Calculated properties

## RuSeS (P2_13)
DD-r2SCANH with spin-orbit coupling results
calculated energy gap: 1.01 eV

## α-Ga2O3(01-15) surface (R-3c)
DFT-PBEsol results
surface energy: 1.44 J/m²

## monoclinic Cu2SiS3, antimony-on-silicon substitution (Sb_Si)
r2SCAN, against HSE06's band edges results
depth of the donor charge transition level from the CBM: 1.79 eV
acceptor ionization energy: 1.15 eV
trap depth of the deepest defect level, relative to the nearest band edge: 1.15 eV
defect emission peak energy: 1.04 eV
classical capture barrier height in the configuration coordinate diagram: 1.01 eV

## CaSb4O8 (P-1)
DFT-r2SCAN results
net spin moment: 0.00 Bohr magnetons per atom

## Al4PtDy2Si2 (I4/mmm)
DFT-r2SCAN results
volume per atom: 18.7 A^3/atom

## AlCuTeSe (Cc)
HSE06+D3 results
ΔE_f: -0.57 eV/atom

## OsTi7Al16O40 (Fmm2)
DFT-r2SCAN results
remark: the magnetic order is undecided
site magnetic moment (max.): 0.93 Bohr magnetons
volume magnetization μ_0M: 0.04 T
energy change from FM to the most stable non-FM ordering: 0.0 meV per magnetic atom

## WSi (P4/nmm)
derived from r2SCAN, and from the RPA on the lowest face (on RPBE's orbitals, with r2SCAN's relaxation) results
Gb/γ_s with b the interatomic spacing and γ_s from the RPA: 16.0

## ScNi2BiO6 (R3)
r2SCAN+U results
density: 6.83 g cm⁻³
ΔE vs. competing phases: 7 meV per atom

## Rb2Zn3GeP4 (C222)
DFT-r2SCAN results
net spin moment: 0.00 Bohr magnetons per atom

## Ba8As5Cl (I-4)
DFT-HSE06 results
calculated min. direct gap: 1.66 eV

## Cd16OS16 (Cm), non-spin-polarized
DFT-r2SCAN results
volume per atom: 24.9 A^3/atom

## MoTaCa2O6 (P2_1/m)
r2SCAN+U+rVV10 results
net spin moment: 0.00 Bohr magnetons per atom

## FeNi2SbO6 (R3)
DFT-r2SCAN results
G-modulus: 88 GPa
Young's modulus (Y): 231 GPa

## Al6CrHf (P4/mmm)
DFT-r2SCAN results
volume per atom: 15.9 A^3/atom

## InO(120) surface (Pbca)
DFT-r2SCAN results
surface energy: 1.01 J/m²

## TiRh3Zn2 (P-3m1)
r2SCAN+rVV10 results
net spin moment: 0.00 Bohr magnetons per atom

## SnCdAg2SeS3 (Cm)
r2SCAN+rVV10 results
density: 5.18 g cm⁻³
ΔE vs. competing phases: 23 meV per atom
cohesive energy: 3.30 eV/atom

## GaPrBa2S5(111) surface (Fmmm)
DFT-r2SCAN results
surface energy: 0.56 J/m²

## HfZnN2 (P3m1)
DFT-HSE06 results
ΔE_f: -1.06 eV/atom

## In7Te10 (R32)
DFT-HSE06 results
calculated min. direct gap: 1.73 eV
bandgap calculated with spin–orbit coupling (SOC): 1.56 eV

## Ga4S3 (Pnnm)
r2SCAN+rVV10 results
net spin moment: 0.00 Bohr magnetons per atom

## rutile (TiO2)
DFT-HSE06 results
calculated min. direct gap: 3.44 eV
density: 4.29 g cm⁻³
ΔE vs. competing phases: 31 meV per atom
experiment: smallest direct gap 3.2 eV (rutile), density 4.26 g/cm³ (rutile, specific gravity)

## KSi2P3 (C2/c), antimony-on-silicon substitution (Sb_Si)
the study of a defect (r2SCAN, against HSE06's band edges) results
E_form (mid-gap Fermi level, growth conditions favoring the defect): 1.17 eV